Calculated properties

compound & system & functional & remark & internuclear distance of the selenium-hydrogen bond [Å] & selenium–cobalt bond distance to the surface [Å] & vertical distance above the highest heavy atom of the adsorbate-free surface [Å] \\
\hline
clean CoSi$_2$(111) with the surface stacking sequence Si/Co/Si & Se atom (bonded to 2 H, and to Co of the surface) of intact adsorbed H2Se, areal coverage of 0.91 per square nanometer & r²SCAN+rVV10 & at best metastable, as a reacted form is lower & 1.49 & 2.38 & 2.0 \\